According to r²SCAN on r²SCAN+rVV10 geometries, the reaction B-N + H2S → B-SH + H-N of one molecule with one B-N bond in sp²-bonded amorphous BN (single typical site: bond length 1.46 Å, B under attack with 3 N neighbors, departing N with 3 B neighbors and angles to the bond of 121° and 129°) (remark: barely checked against measurements; the glass is a bond-switching model; probably about 0.2 eV too low, to judge by coupled cluster on molecules) has a TS energy (relative to the isolated molecule and bare glass) of 1.71 eV and an Ea (from the molecule's lowest state next to the bond) of 1.82 eV.